SiCl2 adsorbed on Mo/Si-terminated tetragonal MoSi2(110)
functional: r2SCAN+rVV10//rev-vdW-DF2
remark: the same calculation in rev-vdW-DF2 missed its lab check
adsorption energy (negative if bound): -2.66 eV
formation energy (against HCl(g), SiH4(g) and H2(g)): -2.58 eV

one O2 molecule on free-standing graphene with a six-atom hole (one ring) whose 6 rim atoms are replaced by O, at the transition state for passing through
functional: r2SCAN+rVV10
widening of the opening (mean in-plane move of the nearest atoms away from the guest): 0.01 Å
largest displacement of an atom of the sheet: 0.01 Å
deformation energy of the sheet: 0.00 eV
net spin moment: 2 μB

adsorbed CH₃CHCHC on Si-terminated CoSi₂(111)
functional: rev-vdW-DF2
shortest bond from adsorbate C to surface Si: 1.82 Å
shortest bond from adsorbate C to surface Co: 1.95 Å
longest C-C bond length within the adsorbate: 1.52 Å
longest C-H bond length within the adsorbate: 1.11 Å

Os (space group P6₃/mmc, hexagonal), I2 stacking fault on (0001), 2% biaxial compressive strain in the plane
functional: LDA on r2SCAN geometries
remark: not checked against measurements
fault energy: 685 mJ/m²

TMS-capped α-cristobalite SiO₂(101) (2.4 OTMS/nm², 2.4 OH/nm²), etch step (*O)Si(CH3)3 + HF(g) → (*O)SiF(CH3)2 + CH4(g) (HF replacing CH3), surface unit cell of 1.63 nm²
functional: HSE06-D3(BJ)//r2SCAN+rVV10
remark: not checked against measurements
adsorption energy before reaction (negative if bound): -0.34 eV
reaction energy (from the separated reactants to the separated products): -1.63 eV
reaction energy (from the separated reactants to the separated products, at the best site found): -1.88 eV
reaction energy (from the separated reactants to the adsorbed products, before desorption): -1.83 eV

bare Ru(0001) vs. methylated a-SiO₂ as a SiOCH model (2.8 nm⁻² Si-CH₃, 1.4 nm⁻² OH), initial uptake of (ethylcyclopentadienyl)(pyrrolyl)ruthenium with no inhibitor, P_prec = 10 Pa
functional: transition-state theory on rev-vdW-DF2//r2SCAN+rVV10 (no better than guessing on published processes)
remark: this method missed its lab check on sticking probabilities; first steps on ideal surfaces, not a film's selectivity; one patch of a glass that a learned potential made; the slab may have a lower form; this approach missed its lab check on selectivity; uptake on Ru(0001) may be too high
log10 of the uptake rate on Ru(0001) over that on SiOCH (150 °C): 12.8
log10 of the uptake rate on Ru(0001) over that on SiOCH (250 °C): 10.5
log10 of the uptake rate on Ru(0001) over that on SiOCH (350 °C): 9.0

4H-SiC, Si-site Ir, site 2b, first coordination shell 4 × C, average site–C distance 1.89 Å
functional: DD-RSH-CAM
zero phonon line (hole capture at charge 0): 1.91 eV
relaxation energy (hole capture at charge 0): 0.30 eV
mean phonon energy (hole capture at charge 0): 86 meV
lower bound on the Huang Rhys factor (hole capture at charge 0): 3.5
classical barrier to nonradiative capture (hole capture at charge 0): 2.19 eV
emission peak if radiative (hole capture at charge 0): 1.61 eV

Co (space group P6₃/mmc, hexagonal), diffusion of interstitial H, ferromagnetic, no tunneling, in the fastest direction, nearly isotropic
functional: RPBE + harmonic transition-state theory
remark: this method missed its lab check on activation energies
log10 of the diffusivity in m²/s (100 °C): -13.8
log10 of the diffusivity in m²/s (400 °C): -10.4
log10 of the diffusivity in m²/s (800 °C): -8.8
activation energy of diffusion (Arrhenius slope at 400 °C): 0.57 eV
log10 of the diffusion prefactor D0 in m²/s (400 °C): -6.1

4L-MoS₂ in the AbA-BcB-AbA-BcB configuration, stacking notation starts at the bottom, capitals mark anions
functional: optB86b-vdW
remark: not checked against measurements
lattice constant (fixed at the lone layer's): 3.161 Å
interlayer binding energy (per interface): 25.22 meV/Å²
electrostatic potential step (vacuum above minus below): -59.2 mV
out-of-plane 2D polarization (positive upward): -0.524 pC/m

clean W(110), surface W atom (bonded to 10 W, and to Mo and Cl of the adsorbate; level with the adsorbate-free surface's top heavy atom; one of 2 alike) beside the adsorbed product of the step MoCl5 → MoCl4* + Cl*, areal coverage of 0.88 per square nanometer
functional: RPBE ΔSCF on r2SCAN+rVV10 geometries
remark: its lab check passed, but had no case like this; the product may have lower forms
core-level W 4f7/2 binding energy (from the Fermi level, calibrated to one measured line): 31.19 eV
core-level W 4f7/2 binding-energy shift (relative to the substrate's own line): -0.20 eV

the reaction MoO2Br2* → MoOBr2* + O* on Si-terminated Mo3Si(110)
functional: r2SCAN+rVV10//rev-vdW-DF2
remark: this method puts whole depositions too far uphill
reaction energy (each species adsorbed separately): 0.15 eV

Al₃Sc(111)/SiO₂(0001) coincidence interface (α-quartz, O-terminated), P on Sc site, one impurity atom per 0.87 nm², near-coincidence match of 3:4 surface cells, in-plane rotation 30°, misfit accommodated by straining SiO₂ 1.7% and 1.7%
functional: DFT-PBEsol
remark: the same calculation in r2SCAN missed its lab check; an idealized interface, with no sites tried inside the SiO2; the partner has distorted; a lower structure may exist; the conductor would break within itself first; the fracture surfaces are metastable; the bare oxygen-rich face may have a lower form
Rice-Wang change in the work of separation per solute atom (negative if embrittling) (solute on the Al3Sc fracture surface): -0.19 eV